First-principles data

## oxygen vacancy in amorphous indium–gallium–zinc oxide (In:Ga:Zn atomic ratio 5:1:6), mean over samples
HSE06 + transition-state theory with r²SCAN prefactors results
remark: a learned potential made the glass; not checked against measurements
log D (base 10, D in cm²/s) at 100 °C with EF pinned at the CBM and trapping in the 0 charge state: -18.1
log D (base 10, D in cm²/s) at 200 °C with EF pinned at the CBM and trapping in the 0 charge state: -14.6
log D (base 10, D in cm²/s) at 300 °C with EF pinned at the CBM and trapping in the 0 charge state: -12.3
log D (base 10, D in cm²/s) at 400 °C with EF pinned at the CBM and trapping in the 0 charge state: -10.7

## amorphous InGaZnO4, O atom (of a hydroxyl; neighbours Zn at 2.04 Å (which has 4 O), Zn at 2.09 Å (5 O), In at 2.15 Å (6 O); H at 0.987 Å; 0.99 Å from the defect) at interstitial H (charge +1; as a hydroxyl; nearest metals Zn at 2.4 Å, Zn at 2.5 Å, Zn at 2.6 Å, In at 2.7 Å and Zn at 2.9 Å), 1 eV broadening, energy scale calibrated to ZnO's measured peak
r²SCAN with half a core hole results
remark: such values missed their lab check; a learned potential made the glass; includes a lasting rearrangement of the glass
O K-edge absorption onset at a cross section of 0.25 Mb: 533.80 eV
center of gravity of the O K-edge absorption from 528 to 548 eV: 540.16 eV
energy position of peak 1 of 2 in the O K-edge X-ray absorption near-edge structure: 536.9 eV
position of the 2nd of 2 oxygen K-edge absorption peaks: 539.5 eV

## gas-phase dissociative ionization e⁻ + AlMePh → AlMe⁺ + Ph + 2 e⁻
PBE0-D3(BJ)//ωB97X-D3(BJ) results
remark: not checked against measurements
thermodynamic threshold (T = 0 K): 10.04 eV

## amorphous SiO2 with 4.1 OH/nm², band of the Si-O stretch of OH bonded to Si (mixed with the motion of the slab's own bonds; the lower in wavenumber of 2 such; one mode per cell) at the reacting site after the step O-H* + SiMe3(NMe2) → O-SiMe2(NMe2)* + CH4, 1.5 nm² cell
rev-vdW-DF2 results
remark: one small patch, and a learned potential made the glass; the product may have lower forms
average bond length for the stretching mode: 1.638 Å

## gas-phase reaction Hf(N(CH3)2)3Cp + Si(OH)(NH2)3 → Hf(OSi(NH2)3)(N(CH3)2)3 + CpH, second reactant: a molecular model of a silanol on nitride; surface modeled: silicon nitride
transition-state theory with Eckart tunneling on PW6B95-D3(BJ)//ωB97X-D3(BJ) results
remark: not checked against measurements; another of the model's groups binds in the highest saddle, which may lie too low
log10 of the high-pressure-limit rate constant (cm³ molecule⁻¹ s⁻¹) at 100 °C: -20.1
log10 of the high-pressure-limit rate constant (cm³ molecule⁻¹ s⁻¹) at 200 °C: -19.6
log10 of the high-pressure-limit rate constant (cm³ molecule⁻¹ s⁻¹) at 300 °C: -19.2
log10 of the high-pressure-limit rate constant (cm³ molecule⁻¹ s⁻¹) at 400 °C: -18.9

## bare α-Al2O3(0001), O atom (bonded to H and C, and to Al of the surface) of intact adsorbed iPrOH, coverage 0.73 per nm²
HSE06 ΔSCF on r²SCAN+rVV10 geometries results
remark: not checked against measurements
core-level O 1s binding-energy shift (relative to O bonded to H and C in gaseous iPrOH): 1.29 eV

## parallel-stacked bilayer WSe2 in AbA BcB registry, at +4% biaxial strain, sites lettered from the bottom, anions in capitals
HSE06 on r²SCAN+rVV10 geometries results
remark: not checked against measurements
valence-band splitting Δv(K) between the two highest bands: 64 meV
⟨φ⟩_top − ⟨φ⟩_bottom (layer averages of the electrostatic potential at the atoms): -57.0 mV

## CHC on HfN(100) with mixed Hf/N termination, 1.03 nm² cell
optB88-vdW//rev-vdW-DF2 results
remark: not checked against measurements; the surface itself rearranges; at best metastable in rev-vdW-DF2; the program warned about an electronic state
adlayer formation energy per adsorbate at 11.7/nm², with gaseous CH4 and H2 as reference states: 3.77 eV

## the gas-phase dissociation In(AsH3)⁺ → In⁺ + AsH3
ωB97M-V//ωB97X-D3(BJ) results
remark: not checked against measurements
reaction energy for dissociation at 0 K: 0.53 eV

## diamond-cubic Ge [Fd-3m], Mo on Ge's site, neutral, 2 unpaired electrons
PBEsol results
remark: from a small supercell, whose images affect the defect strongly; the host's gap nearly or wholly closes in this functional
force constant k of the Mo–Ge stretch (4 nearest Ge atoms): 9.0 eV/Å²

## clean Ru(0001), N atom (in C6H18N3Si; bonded to 2 C and Si) of reacted SiH(NMe2)3 (split into C6H18N3Si (on Ru) and H (on Ru)), coverage 0.99 per nm²
r²SCAN ΔSCF on r²SCAN+rVV10 geometries results
remark: its lab check passed, but had no case like this; other products may be lower; the hole is probably overscreened in this small cell
N 1s binding energy (referenced to the Fermi level, calibrated to one measured line): 398.42 eV

## clean Cu(111), band of the Cu-S stretch of S bonded to C and two Cu (mixed with the skeletal bend at S bonded to C and two Cu; skeletal bend at CH2 bonded to C and S; one mode per cell) at the reacting site after the step EtSH → SEt* + H* (EtSH dissociates at a bond to H), 0.9 nm² cell
PBEsol results
remark: the product may have lower forms
average bond length for the stretching mode: 2.227 Å

## amorphous Ga-Zn oxide (Ga:Zn = 5:1), Ga atom (bonded to 4 O; 3.39 Å from the defect) at an O vacancy holding two H (charge 0; as two H on metals; the missing O was bonded to 3 Ga; nearest metals Ga at 1.6 Å, Ga at 2.0 Å, Ga at 2.1 Å, Ga at 3.5 Å and Ga at 3.5 Å)
r2SCAN results
remark: not checked against measurements; a learned potential made the glass; with the core hole its sign may differ
ΔEB(Ga 1s, initial state) with respect to the pristine-film Ga average: -0.18 eV
defect-induced initial-state shift in the Ga 1s binding energy of the same atom: -0.33 eV

## clean (001) surface of C54-phase TiSi2 compared with an amorphous HfO2 surface bearing 6.7 OH/nm², initial uptake of MoO2Cl2 after the inhibitor butanethiol (100 Pa; a layer with a one-molecule gap in each cell wherever it stays), precursor at 10 Pa
transition-state theory on r²SCAN+rVV10 (no better than guessing on published processes) results
remark: this method missed its lab check on sticking probabilities; first steps on ideal surfaces, not a film's selectivity; one patch of a glass that a learned potential made; the slab has a lower form; this approach missed its lab check on selectivity; uptake on TiSi2(001) is rough
log10(rate on TiSi2(001) / rate on HfO2) at 250 °C: 0.0

## the gas-phase ion-pair formation e⁻ + SiH3OO → SiH3O⁺ (rearranged) + O⁻ + e⁻, parent molecule: silylperoxyl radical
PBE0-D3(BJ)//ωB97X-D3(BJ) results
remark: not checked against measurements
thermodynamic threshold (T = 0 K): 7.58 eV

## CH3NH(a) → CH3N(a) + H(a) on Al3Sc(111)-Al/Sc
optB88-vdW//rev-vdW-DF2 results
remark: not checked against measurements
reaction energy E_rxn, non-interacting separate adsorbates: -0.77 eV

## the aqueous equilibrium [Ce(OH)2(H2O)5]⁺ ⇌ [Ce(OH)3(H2O)3] + H2O + H⁺
r²SCAN-D4/SMD//B3LYP-D4 with no outer waters and a literature proton hydration energy results
remark: the same calculation in ωB97M-V/SMD missed its lab check; the method's mean absolute error on like measurements is 4.0 log units; Ce's f orbital was held fixed, which can move it by several kJ/mol
ionisation constant pKa at 25 °C: 12.1

## SiO2 layer on Si0.75Ge0.25(001) strained to match silicon in-plane, Si dangling bond (backed by two Si and one Ge, a model of the Pb1 centre) near the interface, 1.0 Å into the Si0.75Ge0.25 from interface 1, total charge 0, reaction: Si• + HCl → Si-Cl + H
r2SCAN results
remark: one path at one site in one model; a route with other bond changes is lower; not checked against measurements
barrier for the forward reaction: 1.61 eV
activation energy of the reverse reaction: 0.28 eV

## the Si vacancy on Si-terminated C54 TiSi2(111), ideal cut, with a the shortest axis and c the longest
r2SCAN results
remark: this method missed its lab check on pure metals' adatoms; another, rearranged cut of this plane is lower; the path runs obliquely to this direction
migration barrier along [-110]: 1.32 eV
Arrhenius activation energy for diffusion (formation + migration) in direction [-110], stoichiometric material at 300 °C: 1.84 eV
migration barrier across [-110]: 1.32 eV
ΔEf + ΔEm for diffusive transport perpendicular to [-110], stoichiometric crystal at 300 °C: 1.84 eV

## GaAl7N8 [#8], substitutional B on the Ga site, an ordered alloy, with the pure elements as reservoirs
rev-vdW-DF2 with HSE06 band edges results
remark: not checked against measurements
formation energy for EF in the middle of the band gap: 0.12 eV
most stable charge state with the Fermi level at midgap: 0.00 e

## the gas-phase dissociation Zr(CH2Ph)Cl3 → ZrCl3 + CH2Ph
r²SCAN-D4//ωB97X-D3(BJ) results
remark: not checked against measurements
bond dissociation energy (BDE) at 0 K: 2.53 eV

## aqueous cleavage of the Si-P bond of SiH2(OH)-PH2 (a cluster model of phosphorus-doped silicon) by HF2⁻, 3 further explicit waters, etchant at 1 mol/L, associative path
ωB97M-V/SMD//B3LYP-D4 results
remark: this method missed its lab check; rough, as its top isn't a saddle
Gibbs free energy barrier at 25 °C (largest rise from the reactants or any preceding minimum): 49.6 kJ/mol
log₁₀(k_TST/s⁻¹) per bond (25 °C, [etchant] = 1 M): 4.1
log_10 of the per-bond second-order Eyring rate constant (M⁻¹ s⁻¹) at 25 °C in the dilute limit: 4.1

## gas-phase reaction SiMe3Cl + HF → SiMe2FCl + CH4
PBE0-D3(BJ) results
remark: not checked against measurements; the barrier from the reactants' complex may be much higher
one-step activation enthalpy at 298 K relative to the separated reactants: 127.3 kJ/mol
activation entropy at 298 K and 1 bar for a single step, relative to separated reactants: -141 J/(mol K)

## the aqueous equilibrium [TaO(OH)4(H2O)]⁻ + C6H6O2 ⇌ [TaO(C6H4O2)(OH)2(H2O)]⁻ + 2 H2O, ligand, in any protonation state: catecholate
r²SCAN-D4/SMD//B3LYP-D4 with no outer waters results
remark: not checked against measurements, and ωB97M-V/SMD's mean absolute error on binding constants is 8.1 log units
log_10 K (25 °C): 9.6

## ZnSe [#216], mode I cleavage on (110), cut between atomic planes 2.00 Å apart, with Zn and Se outermost on both sides
r2SCAN results
tensile stress across the cleavage plane when rigidly opened by 1.4 Å: 6.58 GPa
tensile stress across the cleavage plane when rigidly opened by 1.9 Å: 2.83 GPa
tensile stress across the cleavage plane when rigidly opened by 2.6 Å: 1.08 GPa
tensile stress across the cleavage plane when rigidly opened by 3.6 Å: 0.23 GPa

## clean Co(0001), (benzene)(1,3-cyclohexadiene)ruthenium adsorbed, 0.84 nm² cell
transition-state theory on optB88-vdW//r²SCAN+rVV10 results
remark: not checked against measurements; crowded by its periodic images; the adsorbed molecule has a nearly broken bond
kB T² d ln k_des/dT for molecular desorption at 250 °C: 1.92 eV
log10 k_des (k_des in s⁻¹) for desorption of the intact molecule at 150 °C: -5.2
log10 k_des (k_des in s⁻¹) for desorption of the intact molecule at 250 °C: -0.8
log10 k_des (k_des in s⁻¹) for desorption of the intact molecule at 350 °C: 2.2
log10 k_des (k_des in s⁻¹) for desorption of the intact molecule at 450 °C: 4.3

## otherwise hydrogen-terminated Si(001) 2x1 surface, reaction PH2* + H* → PH* + H2(g) (elimination from an adsorbed fragment; the group's H leaves with the other site's H, and its P atom bonds to that site) at the two atoms of one dimer (Si-PH2 and Si-H), 2.36 nm² cell
r²SCAN+rVV10 results
transition-state interatomic distance of the H–H bond made in the reaction: 0.78 Å
R(P-Si) in the transition-state geometry, new bond: 3.94 Å
d(P–H) at the TS (bond cleaved): 2.36 Å
d(Si–H) at the TS (bond cleaved): 2.41 Å
lower bound on the TS imaginary frequency: 345 cm-1

## clean W(110), reaction Hf(NEtMe)4 → Hf(NEtMe)3* + NEtMe* (Hf(NEtMe)4 = tetrakis(ethylmethylamido)hafnium) at a full inhibitor layer of butanal (bound by butanal → C4H7O* + ½ H2; 4.0 per nm²), 1.48 nm² cell
optB88-vdW//r²SCAN+rVV10 results
remark: not checked against measurements; from a constrained structure, not a true saddle; the inhibitors move aside, over an unknown barrier
TS energy relative to separated reactants: 3.34 eV
ΔE‡ (from the adsorbed state): 4.27 eV
change in transition-state energy on inhibition, inhibited minus uninhibited, most favourable site on each surface: 6.03 eV

## reaction B2Cl4(g) → 2 BCl2(g), parent molecule: diboron tetrachloride
ωB97M-V//ωB97X-D3(BJ) results
remark: not checked against measurements
bond dissociation energy (BDE) at 0 K: 4.42 eV

## free-standing Hf0.5Zr0.5O2 slab (parent phase: polar orthorhombic Pca21, orientation: (110), cation layers: 4), polar axis c, Hf and Zr in alternate planes, bare
one-shot HSE06 on r²SCAN+rVV10 orbitals and geometries results
remark: not checked against measurements; the k-mesh can miss a band edge
average ionization potential of the two surfaces: 6.76 eV
χ (mean of both faces): 1.44 eV
computed E_gap (counting any surface states): 5.32 eV

## wurtzite-structure Ga0.75Sc0.25N with 8.33% of its cation sites occupied by Y, stress-free, one quasi-random Ga32Sc12Y4N48 cell
HSE06 results
remark: this method missed its lab check
computed E_gap (counting any defect levels): 3.48 eV

## gas-phase dissociative ionization e⁻ + Si(NEt2) → Si + NEt2⁺ (rearranged) + 2 e⁻
r²SCAN-D4//ωB97X-D3(BJ) results
remark: not checked against measurements
thermodynamic threshold (T = 0 K): 9.00 eV